Computed values

C10H20CuN2O4 (space group P1)
functional: r2SCAN+rVV10
saturation magnetization: 0.041 T

Mg3AgZn8 (space group P3m1)
functional: r2SCAN meta-GGA
resistivity–mean free path product along the worst axis: 16.6 ×10⁻¹⁶ Ω m²

C6H10MnN8O (space group P-1)
functional: r2SCAN+rVV10
O–H nearest-neighbor distance: 0.98 Å
C–H nearest-neighbor distance: 1.08 Å
smallest nitrogen–nitrogen separation d_min: 1.16 Å
C–N nearest-neighbor distance: 1.33 Å
Mn–N nearest-neighbor distance: 2.16 Å
Mn–O nearest-neighbor distance: 2.17 Å

UAs (space group R-3m)
functional: r2SCAN meta-GGA
real relative permittivity (n² − k²) at 633 nm: 6.4
imaginary part of the dielectric constant at a wavelength of 633 nm: 8.8

Sc5Mo (space group Cm)
functional: r2SCAN meta-GGA
main component Vzz of the EFG tensor at Mo: 6.10 ×10²¹ V/m²
ηQ(Mo): 0.43
magnitude of e²qQ/h at the Mo site: 3.25 MHz
maximum molybdenum nuclear quadrupole resonance (NQR) frequency: 0.941 MHz

Ca3Pd7Ag2 (space group R-3m)
functional: r2SCAN meta-GGA
CIE L*: 82
color coordinate a*: 1
CIE 1976 b* coordinate: 8
chroma C*: 8

HfNbGe2Sb2 (space group P4mm)
functional: r2SCAN meta-GGA
smallest germanium–germanium separation d_min: 2.66 Å
Nb–Ge nearest-neighbor distance: 2.77 Å
Hf–Ge nearest-neighbor distance: 2.84 Å
Nb–Sb nearest-neighbor distance: 2.90 Å
Hf–Sb nearest-neighbor distance: 2.93 Å

EuRh(PO4)2 (space group C2/m)
functional: r2SCAN meta-GGA
total magnetic moment per atom: 0.0 μB per atom